First-principles data

r²SCAN run on CdZnTe₂ in R3m, biaxially strained by -1.5% in the (0001) plane (remark: doubtful: it includes the strain energy of another functional's geometry) finished: strain-induced change in total energy = 15.05 meV atom⁻¹
PET-MAD-S 1.6 (machine-learned potential) run on SnGe₃Si₁₂ in R3m, biaxially strained by +0.75% in the (0001) plane finished: strain-induced change in total energy = 1.330 meV atom⁻¹, average in-plane normal stress (+ tensile, − compressive) = 1.312 GPa